Calculated properties

With rev-vdW-DF2, we obtain for SiHMe3 adsorbed on bare TiN(100) (coverage 0.86 per nm², intact) a shortest H(adsorbate)-Ti(surface) bond length of 2.08 Å.
Calculations on adsorbed BH$_{3}$ on hydroxylated anatase-TiO$_{2}$(001), 4.7 terminal OH/nm² (coverage 0.78 per nm², intact) with r2SCAN+rVV10 (remark: the real surface's reconstruction is left out; at best metastable, as a reacted form is lower in r2SCAN+rVV10) yield a shortest H(adsorbate)-Ti(surface) bond length of 1.95 Å, a shortest B(adsorbate)-O(surface) bond length of 1.53 Å and a largest change in B-H bond length on adsorption of 0.079 Å.
Calculations on SiH3(NMe2) adsorbed on bare C54-TiSi2(001) (coverage 0.64 per nm², intact) with optB88-vdW (remark: the slab relaxes otherwise than in r2SCAN+rVV10; the thin slab distorts; the surface is metastable, as it has a lower form) yield a shortest H(adsorbate)-Ti(surface) bond length of 1.82 Å.